First-principles data

With rev-vdW-DF2, we obtain for Hf(MeCp) adsorbed on Si-terminated HfSi(210) (axes b < c < a) a closest Hf(ads)–Si(surf) contact of 2.54 Å, a shortest adsorbate-surface Hf-Hf bond length of 3.14 Å, a longest hafnium-carbon bond length in the adsorbate of 2.51 Å and a maximum C–C bond distance in the adsorbate of 1.50 Å.
Calculations on Pt on a lattice site paired with Bi on a lattice site (Pt_Si–Bi_Si) in c-silicon (charge 0, spin 1/2, about Cs symmetry, nucleus: Bi with 3 Si at 2.62 to 2.63 Å and 1 Pt at 2.65 Å, part of the defect, 2.65 Å from the atom with the most spin) with PBEsol on HSE06 geometries (remark: the ground state is unsure; the isotropic part lacks core polarization) yield a Fermi contact hyperfine coupling of ²⁰⁹Bi of 3389 MHz and an anisotropic ²⁰⁹Bi hyperfine constant b (A∥ = a + 2b) of 99.0 MHz.
With LAK on r2SCAN geometries, we obtain for an In atom (with a share of the trapped electrons; neighbours O at 2.18, 2.19, 2.23 and 2.24 Å; nearest metal Ga at 2.69 Å; 3.87 Å from the defect) at an O vacancy holding one H (charge -1; as H on metal; the missing O was bonded to 1 In, 1 Ga and 2 Zn; nearest metals Zn at 1.8 Å, Zn at 1.9 Å, Ga at 2.1 Å, In at 2.4 Å and In at 3.4 Å) in amorphous 2:3:1 indium-gallium-zinc oxide (remark: such values missed their lab check, which had only other elements; a learned potential made the glass; metals trap two of the electrons, and in HSE06 such forms are almost never as stable as charge +1) a ¹¹⁵In quadrupole coupling C_Q (eQV_zz/h) of -171 MHz and an asymmetry ηQ of the quadrupole coupling tensor of 0.78.
With harmonic transition-state theory on RPBE//rev-vdW-DF2, we obtain for the reaction IrO(EtCp)* → Ir(EtCp)* + O* on Ir(111) (remark: an adsorbate's ring lies on the surface, and has nearly left its metal) a log10 k_fwd (s⁻¹) at 200 °C of 12.9, a log10 k_fwd (s⁻¹) at 300 °C of 13.1 and a log10 k_fwd (s⁻¹) at 400 °C of 13.1.